Calculations on one impact of a neutral 35 eV Ar atom on rearranged form of amorphous SiO2 with F (incident along the normal, aimed at a point 0.1 Å from the middle of the widest gap between the top atoms, on a line that passes 1.84 Å from F 0.5 Å below the top and 1.56 Å from O 1.2 Å below the top, slab at 0 K, depths below the host's highest atom, negative above it) with r2SCAN molecular dynamics (remark: the total energy wasn't well conserved; one trajectory, not a mean; a learned potential made the glass) yield a kinetic energy of the projectile (at 411.3 fs) of 1.55 eV.

With RPBE//r2SCAN+rVV10, we obtain for the etch step (*Si)SiH2Cl + HF(g) → *SiH + SiH2ClF(g) (HF breaking the last Si-Si back bond) on H-terminated Si(111) with one H per top-layer Si atom (1.15 nm² cell) (remark: r2SCAN+rVV10 missed its lab check on barriers) an activation barrier (from the adsorbed state) of 1.62 eV, a transition-state energy (relative to the separated reactants) of 1.56 eV and a reverse barrier (from the adsorbed products) of 2.67 eV.

Calculations on an isolated pair of neutral Ga and I atoms (lowest electronic state found, relative to the separate atoms) with scalar-relativistic Hartree-Fock (remark: not checked against measurements) yield an interaction energy (2.2 Å apart) of -1.544 eV.

Calculations on rock-salt AlN doped with 66.7 at.% Sc (cation basis) (stress-free, one quasi-random Sc32Al16N48 cell) with r2SCAN+rVV10 yield a volume per cation site of 20.74 Å³.